Computed values

At the rVV10 level, Hg₃As₂BrCl (P1) shows a volume per atom of 30 Å³ per atom.